r²SCAN+DMFT at 600 K with a fixed double counting, paramagnetic, with an assumed rate for phonons gives TbFe4Al8 (space group I4/mmm) a ρ(T = 600 K) calculated within DMFT of 110 μΩ-cm.
r²SCAN+DMFT at 600 K with a fixed double counting, paramagnetic, with an assumed rate for phonons predicts that ThMn$_6$Ga$_2$Sn$_4$ (space group P6/mmm) has a ρ(T = 600 K) calculated within DMFT of 214 μΩ-cm and a DMFT thermopower in the paramagnetic state at 600 K of -1 μV/K.
r²SCAN+DMFT at 600 K with a fixed double counting, paramagnetic, with an assumed rate for phonons predicts that MgNi2-type ZrFe$_2$ has a ρ(T = 600 K) calculated within DMFT of 120 μΩ-cm.
r²SCAN+DMFT at 600 K with a fixed double counting, paramagnetic, with an assumed rate for phonons predicts that LaCo$_2$Ge$_2$ (space group I4/mmm) (remark: with mostly assumed scattering) has a ρ(T = 600 K) calculated within DMFT of 51.6 μΩ-cm and a DMFT thermopower in the paramagnetic state at 600 K of 0.0 μV/K.
r²SCAN+DMFT at 600 K with a fixed double counting, paramagnetic, with an assumed rate for phonons predicts that Fe$_5$Co$_4$Ge (space group C2/m) has a ρ(T = 600 K) calculated within DMFT of 129.6 μΩ-cm and a DMFT thermopower in the paramagnetic state at 600 K of -10 μV/K.
r²SCAN+DMFT at 600 K with a fixed double counting, paramagnetic, with an assumed rate for phonons gives CuAl2-type Fe$_2$B a ρ(T = 600 K) calculated within DMFT of 68 μΩ-cm.
r²SCAN+DMFT at 600 K with a fixed double counting, paramagnetic, with an assumed rate for phonons gives Mg$_3$MnNi$_2$ (space group Fd-3m) a ρ(T = 600 K) calculated within DMFT of 110 μΩ-cm and a DFT+DMFT thermopower S(600 K) of 6.7 μV/K.
r²SCAN+DMFT at 600 K with a fixed double counting, paramagnetic, with an assumed rate for phonons gives MnCoGa2 (space group P4/mmm) a ρ(T = 600 K) calculated within DMFT of 157 μΩ-cm and a DFT+DMFT thermopower S(600 K) of 3.7 μV/K.
r²SCAN+DMFT at 600 K with a fixed double counting, paramagnetic, with an assumed rate for phonons gives Mn$_3$Ni$_9$Ga$_4$ (space group P4/mmm) a ρ(T = 600 K) calculated within DMFT of 105 μΩ-cm and a DMFT thermopower in the paramagnetic state at 600 K of -2 μV/K.
r²SCAN+DMFT at 600 K with a fixed double counting, paramagnetic, with an assumed rate for phonons gives MnFe$_2$Ga$_3$ (space group C2/m) (double counting: fixed, bands: r2scan, kelvin: 600) a ρ(T = 600 K) calculated within DMFT of 165 μΩ-cm and a DMFT thermopower in the paramagnetic state at 600 K of -2 μV/K.
r²SCAN+DMFT at 600 K with a fixed double counting, paramagnetic, with an assumed rate for phonons predicts that CaCo$_2$Ga$_3$ (space group Cmcm) (remark: with mostly assumed scattering) has a ρ(T = 600 K) calculated within DMFT of 77 μΩ-cm.
r²SCAN+DMFT at 600 K with a fixed double counting, paramagnetic, with an assumed rate for phonons predicts that CrAs (space group P63/mmc) has a ρ(T = 600 K) calculated within DMFT of 241 μΩ-cm and a DFT+DMFT thermopower S(600 K) of -7.9 μV/K.